{"compound": "V₄CuTe₈", "space_group": "F4̄3m, cubic", "method": "PET-OMat-S (machine-learned potential)", "B_0 [GPa]": 44}
{"compound": "SrIr₂B₂", "space_group": "Fddd, orthorhombic", "system": "+4.5% isotropic strain within the (001) plane", "method": "LDA", "calculated band-gap energy [eV]": 0.00}
{"compound": "MnCu₄ZnGaSn", "space_group": "P4/mmm, tetragonal", "method": "WC", "magnetic moment [μB per atom]": 0.47}
{"compound": "SrCdYTaO₆", "space_group": "F4̄3m, cubic", "system": "lattice parameters set to SrMgYTaO₆ values", "method": "B3LYP", "calculated direct gap E_g,dir [eV]": 3.857}
{"compound": "Mn₂Ti₂CSi₂", "space_group": "I4/mmm, tetragonal", "method": "r2SCAN", "near-Fermi-level density of states (DOS, window half-width ≈ 0.2 eV) [states/eV per atom]": 0.617, "spin polarization around the Fermi energy [%]": 5.34, "maximum local spin moment [μ_B]": 1.508}
{"compound": "Hf₆Co₄Cu₅Au", "space_group": "Amm2, orthorhombic", "method": "r2SCAN", "near-Fermi-level density of states (DOS, window half-width ≈ 0.4 eV) [states/eV per atom]": 0.678}
{"compound": "Nb₂CoNi₂Si₄", "space_group": "P3m1, trigonal", "method": "PBEsol", "elastic modulus C33 [GPa]": 260.9, "elastic modulus C44 [GPa]": 73.31, "ν_VRH": 0.355, "longitudinal wave speed c_L in a polycrystal [km/s]": 6.441, "transverse acoustic velocity v_T in polycrystalline form [km/s]": 3.053, "Θ_D (elastic) [K]": 421.1}
{"compound": "WFeB₂", "space_group": "Pnma, orthorhombic", "system": "uniaxial strain ∥ [001]: +1%", "method": "PBEsol", "near-Fermi-level density of states (DOS, window half-width ≈ 0.4 eV) [states/eV per atom]": 0.479, "elastic strain energy [meV per atom]": 0.884, "uniaxial stress (+ tensile, − compressive) [GPa]": 3.049}